Computed values

When orthorhombic Sr2Ag3 (Cmcm) is calculated with DFT (r2SCAN), the bulk modulus is 35 GPa. We ran r2SCAN+rVV10 on tetragonal SrGaAlTe4 (P4/nbm) and found that its bulk modulus is 29 GPa. We ran r2SCAN+rVV10 on monoclinic MnSbSe4 (C2/m) and found that its bulk modulus is 36 GPa. When orthorhombic Ca2Au3Bi (Pmm2) is calculated with DFT (r2SCAN), the bulk modulus is 58 GPa.